DFT-r2SCAN gives Hf4Mn3Rh (P2/m) a theoretical bandgap energy of 0.00 eV. DFT-HSE06 predicts that BaP2Sn2 (R-3m) has a theoretical bandgap energy of 0.17 eV. DFT-HSE06 predicts that Pt2AsO6 (P42/mnm) has a theoretical bandgap energy of 0.00 eV. DFT-HSE06 gives CuNpO6Pb2 (C2/m) a theoretical bandgap energy of 2.88 eV. DFT-HSE06 gives LaCeN2I (P21/m) a theoretical bandgap energy of 2.62 eV. DFT-HSE06 gives HoNa2Se4Tm (P2/m) (remark: 4f levels left out) a theoretical bandgap energy of 2.66 eV. DFT-HSE06 predicts that BiCaO3 (C2/m) has a theoretical bandgap energy of 1.33 eV. DFT-HSE06 gives Al4C4Ce (I4/m) a theoretical bandgap energy of 0.77 eV.